First-principles data

Compound	Case	Method	Remark	Result
mono-H-terminated Si(100)-(2×1) (one H bonded to each dimer atom)	etch step (*Si)2(*SiH)SiH + HF(g) + H2O(g) → (*Si)(*SiH)SiHF + *SiH + H2O(g) (HF breaking the Si-Si back bond, with H2O as the proton's relay), 1.18 nm² supercell	HSE06-D3(BJ)//r2SCAN+rVV10	not checked against measurements	total binding energy of the two co-adsorbed molecules before reaction (negative if bound) -0.68 eV; ΔE$_{rxn}$ (separated reactants → separated products) -0.32 eV; reaction energy before product desorption, relative to the separated reactants -0.64 eV; desorption energy of the volatile product 0.31 eV
amorphous Si3N4 with 4.3 NH2 and 4.3 NH per nm²	etch step (*N)2(*NH)Si(NH2) + HF(g) + HF(g) → (*N)(*NH)SiF(NH2) + *NH + HF(g) (HF breaking the Si-N back bond (to *N), with a second HF as the proton's relay), at the Si that starts bonded to N at 1.71, N at 1.71, N at 1.81 and N at 1.85 Å, whose 1.81 Å bond breaks, 1.16 nm² cell	HSE06-D3(BJ)//r2SCAN+rVV10	not checked against measurements; a lower adsorbed state, with the proton already passed, may exist; a proton is already shared or passed in the adsorbed state; one patch of a glass that a learned potential made; one site of one small amorphous model; the surface is metastable, as it has a lower form	total binding energy of the two coadsorbed reactants relative to the free molecules and surface (negative if bound) -1.61 eV
a-SiO$_2$ with Si-CH$_3$ species at an areal density of 4.1 nm⁻²	etch step (*O)3Si(CH3) + HF(g) + NH3(g) → (*O)3SiF + CH4(g) + NH3(g) (HF replacing CH3, with NH3 as the proton's relay), reacting Si initially has nearest neighbors O at 1.61, 1.64 and 1.66 Å and C at 1.84 Å and loses its bond to the one at 1.84 Å, 1.45 nm² cell	HSE06-D3(BJ)//r2SCAN+rVV10 with a CCSD(T) cluster correction	not checked against measurements; one patch of a glass that a learned potential made; one site of one small amorphous model	total binding energy of the two coadsorbed reactants relative to the free molecules and surface (negative if bound) -1.02 eV
fluorinated anatase TiO2(101), with 5.2 terminal F and 5.2 bridging F per nm²	etch step *TiF2 + *O + HF(g) + H2O(g) → *TiF2-F + *O-H + H2O(g) (HF splitting its H-F bond over TiF2 and O, with H2O as the proton's relay), 1.16 nm² supercell	HSE06-D3(BJ)//r2SCAN+rVV10	not checked against measurements	total binding energy of the two co-adsorbed molecules before reaction (negative if bound) -0.67 eV; ΔE$_{rxn}$ (separated reactants → separated products) 0.75 eV
fluorinated α-Al2O3(0001), with 15.3 bridging F per nm²	etch step *AlF3 + *O + HF(g) + HF(g) → *AlF3-F + *O-H + HF(g) (HF splitting its H-F bond over AlF3 and O, with a second HF as the proton's relay), 1.37 nm² cell	rev-vdW-DF2//r2SCAN+rVV10	not checked against measurements	total binding energy of the two co-adsorbed molecules before reaction (negative if bound) -0.47 eV
AlN(10$\bar{1}$0) with NH$_2$ on every surface Al and H on every surface N, one per atom	reaction N-AlMe2* + NH3 + NH3 → N-AlMe(NH2)* + CH4 + NH3 (co-reactant's ligand exchange; following N-H* + AlMe3 → N-AlMe2* + CH4; the grafted Al is bonded to one N and one NH2 of the surface), 0.93 nm² supercell	rev-vdW-DF2//r2SCAN+rVV10	not checked against measurements	adsorption energy of both molecules together, before reaction, negative if bound -0.71 eV; ΔE$_{rxn}$ from the separated reactants to the separated products -0.66 eV; best-site reaction energy including product desorption, from separated reactants to separated products (best of the sites found) -1.11 eV; reaction energy ΔE, separated reactants → adsorbed products (before desorption) -1.29 eV; energy change on desorption of both gaseous reaction products 0.64 eV
(0001) face of 4H-SiC with every outermost silicon atom terminated by a single OH	etch step (*C)3Si(OH) + H2O(g) + H2O(g) → (*C)2Si(OH)2 + *CH + H2O(g) (H2O breaking the Si-C back bond, with a second H2O as the proton's relay), cell area 0.98 nm²	RPBE//r2SCAN+rVV10	not checked against measurements; on the hexagonally stacked one of this polytype's two terraces	total binding energy of the two coadsorbed reactants relative to the free molecules and surface (negative if bound) -0.22 eV; ΔE (separated reactants → separated products) 2.94 eV; ΔE on going from isolated reactants to isolated products at the preferred site among those tested 2.70 eV; energy of the adsorbed products relative to the separated reactants 2.82 eV
H-terminated Si$_{0.5}$Ge$_{0.5}$(100)-(2×1) with one H per dimer atom	etch step (*Ge)(*GeH)(*Si)Si(OH) + H2O(g) + H2O(g) → (*GeH)(*Si)Si(OH)2 + *GeH + H2O(g) (H2O breaking the Si-Ge back bond, with a second H2O as the proton's relay), Si site with initial bond lengths Si–O 1.66 Å, Si–Si 2.36 Å, Si–Ge 2.40 and 2.47 Å, cleavage of the 2.40 Å bond, 1.22 nm² surface cell	r2SCAN+rVV10	not checked against measurements; one random arrangement of the alloy	total binding energy of the two coadsorbed reactants relative to the free molecules and surface (negative if bound) -1.00 eV; ΔE (separated reactants → separated products) -0.22 eV; ΔE on going from isolated reactants to isolated products at the preferred site among those tested -0.28 eV; energy of the adsorbed products relative to the separated reactants -0.65 eV; desorption energy E$_{des}$ of the volatile product 0.43 eV
Ge(111) with a monolayer of H (one on each outermost Ge atom)	etch step (*Ge)2GeF2 + HF(g) + NH3(g) → (*Ge)GeF3 + *GeH + NH3(g) (HF breaking the Ge-Ge back bond, with NH3 as the proton's relay; once the site has reacted with 1 HF), cell area 1.25 nm²	r2SCAN+rVV10	not checked against measurements	total binding energy of the two coadsorbed reactants relative to the free molecules and surface (negative if bound) -1.12 eV; ΔE (separated reactants → separated products) -0.09 eV; energy of the adsorbed products relative to the separated reactants -0.40 eV; desorption energy E$_{des}$ of the volatile product 0.31 eV